Crystal	Space group	System	Method	Remark	Result
YSi	Cmcm	C interstitial	PBEsol	not checked against measurements	formation energy relative to that of C's most stable site (extreme Y-rich limit, where a native defect costs no energy) 0.99 eV; formation energy relative to that of C's most stable site (extreme Si-rich limit, where a native defect costs no energy) 0.00 eV; formation energy relative to that of C's most stable site (chemical potentials midway between their two extremes) 0.00 eV
solid Ir(C13H19)(cod) (C13H19 has SMILES C=C(C)[CH-]C1=CCC2CC1C2(C)C)	-	molecular P21 phase with a 4-formula-unit primitive cell	r2SCAN+rVV10//rev-vdW-DF2	the same calculation in rev-vdW-DF2 missed its lab check on differences between like compounds	static sublimation energy (no vibrations) 129.5 kJ/mol; sublimation enthalpy at 298 K (estimated as the static energy minus 2RT) 124.5 kJ/mol
reaction SiBr* → Br* + Si* on Si-terminated hexagonal MoSi2(10-11)	-	-	rev-vdW-DF2	this method missed its lab check	activation barrier from the adsorbed reactant 0.52 eV
amorphous InGaZnO₄	-	In atom (bonded to 5 O; 3.72 Å from the defect) at an O vacancy holding one H (charge -1; as H on metal; the missing O was bonded to 1 In and 2 Ga; nearest metals Ga at 1.5 Å, Zn at 1.6 Å, Zn at 2.3 Å, Ga at 2.5 Å and Ga at 3.0 Å)	r2SCAN	not checked against measurements; a learned potential made the glass; metals trap two of the electrons, and in HSE06 such forms are almost never as stable as charge +1; without the cell's charged background, about 0.2 eV higher per unit of positive charge; with the core hole its sign may differ	initial-state In 1s binding-energy shift (relative to its element's mean in the defect-free film) 0.08 eV; initial-state In 1s binding-energy shift (relative to the same atom without the defect) -0.18 eV
beta-Ga2O3	C2/m	As on Ga's site, charge +2, on the Ga site with 4 O at 1.84 to 1.87 Å, atom: O with 1 As at 1.71 Å and 2 Ga at 1.93 to 2.13 Å, 1.7 Å from the defect	r2SCAN	-	Bader charge of O (ground state) -1.21 e; change in the Bader charge of O (from the perfect crystal) 0.09 e
monoclinic HfO₂	P2₁/c	Ti interstitial, total magnetic moment 0 μB for q = +2 and 1 μB for q = +1	HISS	the spin is unsure; a lower electronic state was found; such values missed their lab check	relaxation energy (charge +2, from the geometry of charge +1) 0.90 eV; Huang Rhys factor (charge +2, from the geometry of charge +1) 19; effective phonon energy (charge +2, along the +2/+1 configuration coordinate) 40 meV; relaxation energy (charge +1, from the geometry of charge +2) 0.88 eV; Huang Rhys factor (charge +1, from the geometry of charge +2) 19; effective phonon energy (charge +1, along the +2/+1 configuration coordinate) 38 meV
ABC-type thermal ALD of Ir on Ir(111) (A = IrCl₃, B = CH₃CH₂I, C = H₂)	-	doses: 10 Pa for 2 s then 100 Pa for 10 s then 100 Pa for 10 s, with 5 s purges	a mean-field microkinetic model on RPBE//rev-vdW-DF2 (worse than guessing on published processes)	this model missed its lab check; no growth of Ir; that may be false, as this functional puts deposition too far uphill	net Ir growth per cycle (100 °C) 0.00 atoms/nm²
amorphous In-Ga-Zn oxide (In:Ga:Zn = 10:1:1)	-	O atom (bonded to 4 In; 3.37 Å from the defect) at an O vacancy (charge +2; the missing O was bonded to 3 In; nearest metals In at 2.1 Å, In at 2.3 Å, In at 2.5 Å, In at 2.9 Å and In at 3.4 Å)	r2SCAN	such values missed their lab check; a learned potential made the glass; the sign means little, as η is near 1	quadrupole coupling C_Q of ¹⁷O -2.28 MHz; field-gradient asymmetry η 0.97
H_i in a-In-Ga-Zn-O (In:Ga:Zn = 1:3:2)	-	Fermi level at the conduction band edge, relative to ½H₂	DD-PBE0	a learned potential made the glass; the activation energy is too high, to judge by measurements	standard deviation over samples of the lowest formation energy plus long-range migration barrier (charge +1) 0.08 eV
Ag at the Σ3 (112)[1-10] symmetric tilt grain boundary (coherent twin) in bcc Mo	-	substituting for Mo, 1.37 solute atoms per nm²	r2SCAN	-	shortest Ag-Mo distance 2.71 Å; Bader charge of the Ag solute -0.63 e; expansion normal to the boundary, relative to the clean one 0.01 Å
2H-WSe2	P63/mmc	N on Se's site next to Ta on W's site, 2H polytype, at the measured lattice, charge -1, Cs symmetry	HSE06	-	mean distance from N to 2 W neighbours (for the defect's N) 1.998 Å
methylated a-SiO₂ (SiOCH model) with 2.8 Si-CH₃ and 1.4 OH per nm²	-	reaction O-H* + Hf(NEtMe)4 → O-Hf(NEtMe)3* + HNEtMe (Hf(NEtMe)4 = tetrakis(ethylmethylamido)hafnium), 1.45 nm² surface unit cell, gas-phase pressure of 10 Pa	transition-state theory on rev-vdW-DF2//r2SCAN+rVV10	this method missed its lab check on sticking probabilities; an upper limit; no saddle was found; one patch of a glass that a learned potential made; the slab may have a lower form	log10 of the net rate per site in s⁻¹, ignoring competing reactions (150 °C) 4.1; log10 of the net rate per site in s⁻¹, ignoring competing reactions (250 °C) 4.1; log10 of the net rate per site in s⁻¹, ignoring competing reactions (350 °C) 4.0; log10 of the net rate per site in s⁻¹, ignoring competing reactions (450 °C) 4.0
HCN adsorbed on Cu(111)	-	-	rev-vdW-DF2	this method missed its lab check on binding energies	harmonic free energy of adsorption at 10 Pa (200 °C) 0.69 eV; harmonic free energy of adsorption at 10 Pa (300 °C) 0.90 eV; harmonic free energy of adsorption at 10 Pa (400 °C) 1.11 eV
breakup of the free negative ion PtOBr₂⁻ into PtOBr⁻ and Br fragments	-	-	ωB97M-V//ωB97X-D3(BJ)	not checked against measurements	dissociation energy at 0 K 1.93 eV
wurtzite AlN with Mg on 16.7% of the cation sites and Ti on 16.7% of the cation sites	-	(0001) film at 0% biaxial strain, one quasi-random Al32Mg8Ti8N48 cell	r2SCAN	not checked against measurements	lattice constant a 3.189 Å; lattice constant c 5.016 Å
Ru(tmm)(CO)3 adsorbed on Ru(0001) precovered with 7.5 NH per nm²	-	1.59 nm² cell, tmm: trimethylenemethane	rev-vdW-DF2	this method missed its lab check on clean surfaces; an adsorbed state may be short-lived	change in adsorption energy from the clean surface (positive if weaker) 0.75 eV
transition state of the gas-phase reaction RuCp2 + Si(OH)(NH2)3 → Ru(OSi(NH2)3)Cp + CpH	-	singlet path; second reactant: a molecular model of a silanol on nitride; surface modeled: silicon nitride	ωB97X-D3(BJ)	another of the model's groups binds in the highest saddle, which may lie too low	magnitude of the imaginary frequency 1368 cm-1; Ru-N distance (additional bond between the two reactants) 2.18 Å; Ru-N Mayer bond order (additional bond between the two reactants) 0.41; total Hirshfeld charge on the first reactant's atoms 0.00 e
Al(CH₃)₂Cl + SiHCl₃ → Al(SiCl₃)(CH₃)Cl + CH₄ (silylation, gas phase)	-	-	PBE0-D3(BJ)//ωB97X-D3(BJ)	not checked against measurements	reaction enthalpy at 298 K -12.7 kJ/mol
gaseous BCl3(NMe3)⁺	-	doublet, in loosely held pieces, cation of: trichloro(trimethylamine)boron	ωB97X-D3(BJ)	-	shortest B-Cl distance 1.714 Å; B-N distance 4.285 Å
monolayer SnSe in the SnS structure	-	at +2% strain along the armchair axis with the other axis held, in a form with no polar shift, on the polar form's lattice	r2SCAN+rVV10	not checked against measurements	energy relative to the polar form 124.61 meV per 4-atom cell
C	Fd-3m	Cl on a lattice site, charge +1, spin 1, about C2v symmetry	r2SCAN on HSE06 geometries	-	net spin on all the C atoms 1.71 electrons; net spin on all the Cl atoms 0.29 electrons
gaseous tris(dimethylamino)(methyl)silane (SiMe(NMe2)3)	-	C atom (bonded to 3 H and Si), isolated molecule	PBEsol ΔSCF on r2SCAN+rVV10 geometries	-	core-level C 1s binding energy (from the vacuum level, calibrated to one measured line) 289.56 eV; core-level C 1s binding-energy shift (relative to C bonded to 4 H in gaseous CH4) -1.28 eV
midway position of the rigid shift by 1/6[11-2] across (111) in a random face-centred cubic Ir₀.₈₃₃Ru₀.₁₆₇ alloy	-	segregation-free	r2SCAN	not checked against measurements	generalized stacking fault energy 749 mJ/m²
nitrogen substituting for oxygen in amorphous indium gallium zinc oxide (In:Ga:Zn = 1:2:1)	-	on a threefold O site with Ga neighbors at 1.88, 1.93 and 1.98 Å in the pristine host, Fermi energy at the conduction band edge, with respect to ½N₂ and ½O₂	DD-PBE0	a learned potential made the glass; not checked against measurements, and a related check on crystals missed; a single hole may be bound too weakly; one site in one model	formation energy (charge 0) 4.69 eV
Heusler CuAuZn2	Fm-3m	r2SCAN structure	HSE06 + Boltzmann transport with a constant relaxation time	the same calculation in r2SCAN missed its lab check on Hall coefficients for a constant mean free path; the lattice has imaginary phonons at 295 K in one or more functionals	ordinary weak-field Hall coefficient at 295 K (negative if electron-like) 0.407 ×10⁻¹⁰ m³/C
SiMe3(OEt) adsorbed on hydroxylated α-Al2O3(0001), with 15.3 bridging OH per nm²	-	coverage 0.73 per nm², intact	r2SCAN+rVV10	-	deformation energy of the surface 0.04 eV; deformation energy of the adsorbate 0.06 eV; interaction energy of the deformed adsorbate and surface -0.92 eV; nonlocal dispersion term of the adsorption energy -0.44 eV
amorphous mixed oxide of indium, gallium and zinc in the atomic proportions 3:1:2	-	O atom (bonded to 2 In, 1 Ga and 1 Zn; to 1 In, 1 Ga and 1 Zn without the defect; 3.10 Å from the defect) at an O vacancy (charge 0; the missing O was bonded to 2 In and 1 Ga; nearest metals In at 1.5 Å, In at 1.6 Å, Ga at 2.9 Å, Ga at 3.1 Å and In at 3.4 Å)	HSE06 on r2SCAN geometries	such values missed their lab check; a learned potential made the glass; it may ionize in a larger cell; includes a lasting rearrangement of the glass	quadrupole coupling C_Q of ¹⁷O 2.27 MHz
the reaction Ti(CH3C(CH2)CH3)CpCl2* → TiCpCl2* + CH3C(CH2)CH3* on Al-terminated γ-TiAl(110)	-	-	rev-vdW-DF2	this method missed its lab check; no saddle, as the path falls straight to the products	energy of the proposed path's top above the adsorbed reactant 0.17 eV
diamond cubic Si	Fd-3m	pair made of As on a lattice site and a C interstitial, charge 0, spin 1/2, about Cs symmetry, nucleus: As with 1 C at 1.90 Å and 2 Si at 2.34 Å, part of the defect, 1.9 Å from the atom with the most spin	PBEsol on HSE06 geometries	sensitive to the k-mesh; the isotropic part lacks core polarization; in a test radical the isotropic part was over 25% off the all-electron value	isotropic ⁷⁵As hyperfine coupling a -8.95 MHz; axial ⁷⁵As hyperfine coupling b (A∥ = a + 2b) -2.82 MHz
B3 AlSb	-	Ga replacing Al, neutral, defect concentration 1 × 10²⁰ cm⁻³	r2SCAN + T-matrix and Boltzmann transport	this method missed its lab check	mean phonon-defect scattering rate from the force-constant change alone (0.5 THz) 0.00037 ns⁻¹; mean phonon-defect scattering rate from the force-constant change alone (1 THz) 0.011 ns⁻¹; mean phonon-defect scattering rate from the force-constant change alone (1.5 THz) 0.14 ns⁻¹; mean phonon-defect scattering rate from the force-constant change alone (2 THz) 1.2 ns⁻¹; mean phonon-defect scattering rate from the force-constant change alone (3 THz) 0.91 ns⁻¹
electron-induced dipolar dissociation of gaseous Pd(PF₃)₂ into Pd(PF₃)⁺ and PF₃⁻	-	-	ωB97M-V//ωB97X-D3(BJ)	not checked against measurements	thermochemical threshold energy at 0 K 9.93 eV
W5Si3	I4/mcm	off-center N on W's site, the 16k W site	PBEsol + defect scattering theory	not checked against measurements; spin-orbit coupling would change it; another form has nearly the same energy	residual resistivity in the dilute limit (averaged over directions) 52.2 μΩ cm per at.%